Computed values

When La substituting for Ba in BaY2O4 (Cmcm) (1 in 4) is calculated with r²SCAN+SOC, the energy of substitution is -0.12 eV.

When Ca substituting for Ba in Ba2Au4Sn3Sb (C222) (1 in 6) is calculated with PET-MAD-S 1.6 (machine-learned potential), the energy of substitution is 0.93 eV.

When S substituting for As (site 3 of 4) in triclinic In3Ga3P2As4 (P1) (1/8 substitution) is calculated with r2SCAN meta-GGA (remark: doubtful), the energy of substitution is -0.06 eV.

We ran HSE06 hybrid DFT on In substituting for Ag in tetragonal Mg3La4Ag (P4/mmm) (1/4 substitution) and found that its energy of substitution is -0.60 eV.

We ran r²SCAN+SOC on Zr substituting for Ta in tetragonal TaCo2Cu (P4/mmm) (1/8 substitution) and found that its energy of substitution is -0.20 eV.

We ran mBEEF on Ga substituting for Cd (site 1 of 4) in Mg3Cd4S6Se (Cm) (1 in 8) (remark: doubtful: it includes the strain energy of another functional's geometry) and found that its energy of substitution is 1.32 eV.

When Pd substituting for Pt (4-fold site) in orthorhombic Ca2Pt3AlSi4 (C222) (1/9 substitution) is calculated with r2SCAN meta-GGA, the energy of substitution is 0.45 eV.

We ran PET-OMAD-S (machine-learned potential) on Zn substituting for Cu in tetragonal Zr2CuS4 (I4_1/amd) (1/4 substitution) and found that its energy of substitution is -0.12 eV.